* Mo2S3Se in P3m1, Sb substituting for Se, 1 in 4: PBE+D3(BJ) (remark: doubtful: the moment doesn't fit the electron count, so bands are partly filled on this k-mesh) total magnetization of the cell 0.573 μB, maximum local spin moment 0.069 μB
* beta-silicon nitride, point defect S(N) (site 1 of 2), 1 in 16: GGA-PBE (remark: doubtful) total magnetization of the cell 0.143 μB, maximum local spin moment 0.008 μB
* rhombohedral S7SeSn4 in R3m, point defect Sb(Sn) (next to 6 S), 1 in 8: PBE+D3(BJ) (remark: doubtful: the moment doesn't fit the electron count, so bands are partly filled on this k-mesh) total magnetization of the cell 0.529 μB, maximum local spin moment 0.068 μB
* orthorhombic SiC (silicon carbide) in Imm2, point defect V(Si)^{×}, under +2.25% of biaxial strain in the (110) plane, 32-atom cell: WC total magnetization of the cell 2 μB, maximum local spin moment 0.460 μB
* orthorhombic HfO8Ti3 in Cmmm, vanadium incorporated on the titanium sublattice (site 1 of 2), 1 in 6: PBEsol+U total magnetization of the cell 0.999 μB, maximum local spin moment 0.989 μB
* Lu2O3 in Ia-3, neutral Lu vacancy (site 2 of 2), 40-atom cell: GGA-PBEsol total magnetization of the cell 2.943 μB, maximum local spin moment 0.167 μB
* hexagonal Al3C3Sc in P63/mmc, point defect V(Al)^{×} (4-fold site), 42-atom cell: r²SCAN (remark: doubtful: the moment doesn't fit the electron count, so bands are partly filled on this k-mesh) total magnetization of the cell 1.848 μB, maximum local spin moment 0.232 μB
* spinel zinc gallate, point defect N(O), 12.5% N: GGA-PBE total magnetization of the cell 1 μB, maximum local spin moment 0.407 μB
* rhombohedral Ba2LaO6Sb in R-3, point defect P(O), 1 in 24: revPBE total magnetization of the cell 1 μB, maximum local spin moment 0.671 μB
* Si2N2O in Cmc21, neutral Cu interstitial, 30-atom cell: WC total magnetization of the cell 0.954 μB, maximum local spin moment 0.364 μB
* rhombohedral Mg2NCl (magnesium nitride chloride) in R-3m, point defect V(Mg)^{×}, 28-atom cell: PBE+D3(BJ) total magnetization of the cell 2 μB, maximum local spin moment 0.450 μB
* monoclinic SiSe2 (silicon diselenide) in C2/c, point defect As(Se), 1 in 24: rev-vdW-DF2 total magnetization of the cell 1 μB, maximum local spin moment 0.315 μB